First-principles data

Crystal  Symmetry  System  Method  Result
SnGe4C  I-4m2, tetragonal  biaxially strained by -0.75% in the (001) plane  PET-OMAD-S (machine-learned potential)  V/N 20.2 Å3/atom
Sn5Ge4Si  Imm2, orthorhombic  -  PET-MAD-S 1.6 (machine-learned potential)  G_H 26.12 GPa; isotropic Young's modulus in the Voigt–Reuss–Hill (VRH) scheme 67.01 GPa; ν_H 0.283; Vickers hardness (empirical model) 3.944 GPa; longitudinal sound velocity v_l (polycrystalline) 4.030 km s⁻¹; isotropic aggregate V_S 2.219 km s⁻¹
D03 AlCu3  -  +1% [001] uniaxial strain  DFT-PBEsol  softest optical mode frequency at q = 0 (negative if unstable) 159.8 cm-1
AgYSe2  C2, monoclinic  -  r2SCANh  calculated electronic band gap 1.89 eV
Ta2Li2SeS3  P3m1, trigonal  -  TASK  hole effective mass (harmonic mean over directions) 0.548 mₑ
CuTa5  Cmmm, orthorhombic  -  DFT-r2SCAN  density 15.67 g cm⁻³; mean nearest-neighbour (NN) spacing 2.779 Å; unit cell dimension a 4.480 Å; b-axis lattice constant 10.23 Å; lattice parameter c 4.479 Å; average distance from the Cu site to its 8 nearest neighbors 2.783 Å
SnY2S  R-3m, rhombohedral  -  DFT-HSE06  density of electronic states g(E) within roughly 0.2 eV on either side of the Fermi level 0.613 states/eV per atom; average Fermi velocity 4.136 10⁵ m/s; c11 76.29 GPa; c12 53.92 GPa; c13 84.70 GPa; c33 101.2 GPa
AlB2-type NbB2  -  biaxially strained by -0.8% in the (10-10) plane  MS2  V/N 9.0 Å3/atom